DFT results

* a single Cu adatom at a B step (with a triangular microfacet), with Ru in every second site of its edge, of Cu(111): DFT-PBEsol (remark: the added element's arrangement is assumed) step attachment energy at the ascending step edge, relative to the terrace (negative if bound to the step) -0.934 eV